First-principles data

formula; space group; functional; lowest optical-branch frequency at the BZ center (negative for an imaginary mode) [cm^-1]
trigonal MoVC; P3m1; PET-OMat-S (machine-learned potential); 199.2